r2SCAN gives rhombohedral Ga<sub>2</sub>Ti<sub>5</sub>N<sub>3</sub> [R-3m] a width of the hyperbolic region of 0.00 eV and an avg. Im ε<sub>inter</sub> for λ from 800 to 2500 nm of 40.
r2SCAN gives hexagonal YZnIn [P6<sub>3</sub>mc] a width of the hyperbolic region of 0.06 eV and an avg. Im ε<sub>inter</sub> for λ from 800 to 2500 nm of 22.
r2SCAN gives tetragonal Ca<sub>3</sub>MgZn<sub>4</sub> [P4/mmm] a width of the hyperbolic region of 0.00 eV and an avg. Im ε<sub>inter</sub> for λ from 800 to 2500 nm of 23.
r2SCAN predicts that Hf4CuGaC2 [P-6m2] has a width of the hyperbolic region of 0.00 eV and an avg. Im ε<sub>inter</sub> for λ from 800 to 2500 nm of 35.